DFT results

cubic Pt (space group Fm-3m), suspended (111)-oriented film, 2.26 nm in thickness,, 10 atomic layers, 300 K, current along [10-1] by PBEsol + non-self-consistent spin-orbit coupling (remark: not checked against measurements) -> ballistic conductance per unit width 45.0 G₀/nm, ballistic Landauer conductance per cross-sectional area G/A 1.54 ×10¹⁵ S/m², ballistic G/A as a fraction of the bulk value 0.874, conductivity relative to bulk at the same constant relaxation time 0.728
Cu (space group Fm-3m), free-standing 0.62 nm thick (111) film, 3 atomic layers, with 9 O atoms/nm² adsorbed in an ordered layer on the top face, 300 K, current along [10-1] by PBEsol on rescaled r2SCAN geometries (remark: not checked against measurements; functionals differ widely on its moments) -> ballistic conductance per unit width at E − EF = -0.2 eV 4.63 G₀/nm, ballistic conductance per unit width at E − EF = -0.1 eV 6.11 G₀/nm, ballistic conductance per unit width at E − EF = +0.1 eV 4.93 G₀/nm, ballistic conductance per unit width at E − EF = +0.2 eV 5.73 G₀/nm
tetragonal CuAl2 (space group I4/mcm), suspended (100)-oriented film, 1.1 nm in thickness,, 11 atomic layers, both faces Al-terminated and cut 1.09 Å above the next Al layer, 300 K, current along [001] by RPBE on rescaled r2SCAN geometries (remark: not checked against measurements) -> ballistic conductance per unit width at E − EF = -0.2 eV 14.9 G₀/nm, ballistic conductance per unit width at E − EF = -0.1 eV 15.3 G₀/nm, ballistic conductance per unit width at E − EF = +0.1 eV 14.5 G₀/nm, ballistic conductance per unit width at E − EF = +0.2 eV 14.3 G₀/nm
cubic RhAl (space group Pm-3m), suspended (110)-oriented film, 1.47 nm in thickness,, 7 atomic layers, 300 K, current along [1-10] by PBEsol + non-self-consistent spin-orbit coupling on rescaled r2SCAN geometries (remark: not checked against measurements) -> ballistic conductance per unit width at E − EF = -0.2 eV 6.87 G₀/nm, ballistic conductance per unit width at E − EF = -0.1 eV 6.53 G₀/nm, ballistic conductance per unit width at E − EF = +0.1 eV 6.65 G₀/nm, ballistic conductance per unit width at E − EF = +0.2 eV 7.77 G₀/nm
hexagonal MoP (space group P-6m2), suspended (0001)-oriented film, 0.48 nm in thickness,, 3 atomic layers, both faces Mo-terminated, 300 K, current along [1-100] by PBEsol + non-self-consistent spin-orbit coupling on rescaled r2SCAN geometries (remark: not checked against measurements) -> ballistic conductance per unit width at E − EF = -0.2 eV 8.51 G₀/nm, ballistic conductance per unit width at E − EF = -0.1 eV 7.64 G₀/nm, ballistic conductance per unit width at E − EF = +0.1 eV 7.86 G₀/nm, ballistic conductance per unit width at E − EF = +0.2 eV 8.28 G₀/nm
tetragonal MoSi2 (space group I4/mmm), suspended (110)-oriented film, 1.13 nm in thickness,, 5 atomic layers, with 5.6 N atoms/nm² adsorbed in an ordered layer on the top face, 300 K, current along [1-1-1] by RPBE on rescaled r2SCAN geometries (remark: not checked against measurements) -> ballistic conductance per unit width 4.12 G₀/nm, ballistic Landauer conductance per cross-sectional area G/A 0.280 ×10¹⁵ S/m², ballistic G/A as a fraction of the bulk value 1.93, conductivity relative to bulk at the same constant relaxation time 0.981, ballistic conductance ratio G/G_clean (same crystallographic direction) 0.859
cubic CoAl (space group Pm-3m), suspended (111)-oriented film, 1.22 nm in thickness,, 15 atomic layers, both faces Al-terminated, 300 K, current along [10-1] by r2SCAN on rescaled PBEsol geometries (remark: not checked against measurements) -> ballistic conductance per unit width at E − EF = -0.2 eV 10.3 G₀/nm, ballistic conductance per unit width at E − EF = -0.1 eV 11.1 G₀/nm, ballistic conductance per unit width at E − EF = +0.1 eV 7.40 G₀/nm, ballistic conductance per unit width at E − EF = +0.2 eV 6.93 G₀/nm
cubic Rh (space group Fm-3m), suspended (100)-oriented film, 0.19 nm in thickness,, 1 atomic layer, 300 K, current along [001] by r2SCAN (remark: not checked against measurements; magnetic here, unlike the bulk, perhaps spuriously) -> ballistic conductance per unit width at E − EF = -0.2 eV 7.25 G₀/nm, ballistic conductance per unit width at E − EF = -0.1 eV 7.28 G₀/nm, ballistic conductance per unit width at E − EF = +0.1 eV 6.95 G₀/nm, ballistic conductance per unit width at E − EF = +0.2 eV 6.81 G₀/nm
tetragonal TaAs (space group I41md), suspended (112)-oriented film, 1.12 nm in thickness,, 10 atomic layers, unlike faces with the top one Ta-terminated, 300 K, current along [1-10] by PBEsol on rescaled r2SCAN geometries (remark: not checked against measurements; functionals differ widely on its moments) -> ballistic conductance per unit width 3.48 G₀/nm, ballistic Landauer conductance per cross-sectional area G/A 0.241 ×10¹⁵ S/m², ballistic G/A as a fraction of the bulk value 5.50, conductivity relative to bulk at the same constant relaxation time 1.81
cubic RuAl (space group Pm-3m), suspended (110)-oriented film, 0.42 nm in thickness,, 2 atomic layers, 300 K, current along [001] by PBEsol + non-self-consistent spin-orbit coupling on rescaled r2SCAN geometries (remark: not checked against measurements) -> ballistic conductance per unit width 5.05 G₀/nm, ballistic Landauer conductance per cross-sectional area G/A 0.930 ×10¹⁵ S/m², ballistic G/A as a fraction of the bulk value 0.735, conductivity relative to bulk at the same constant relaxation time 0.495
cubic TiN (space group Fm-3m), suspended (100)-oriented film, 2.96 nm in thickness,, 14 atomic layers, 300 K, current along [011] by r2SCAN (remark: not checked against measurements) -> ballistic conductance per unit width at E − EF = -0.2 eV 42.8 G₀/nm, ballistic conductance per unit width at E − EF = -0.1 eV 43.8 G₀/nm, ballistic conductance per unit width at E − EF = +0.1 eV 47.4 G₀/nm, ballistic conductance per unit width at E − EF = +0.2 eV 49.2 G₀/nm
orthorhombic TiSi2 (space group Fddd), suspended (111)-oriented film, 0.5 nm in thickness,, with a the shortest axis and c the longest, 8 atomic layers, both faces Si-terminated and cut 0.28 Å above the next Si layer, 300 K, current along [10-1] by RPBE on rescaled r2SCAN geometries (remark: not checked against measurements; partly reconstructed from the ideal cut) -> ballistic conductance per unit width 3.26 G₀/nm, ballistic Landauer conductance per cross-sectional area G/A 0.505 ×10¹⁵ S/m², ballistic G/A as a fraction of the bulk value 0.877, conductivity relative to bulk at the same constant relaxation time 0.558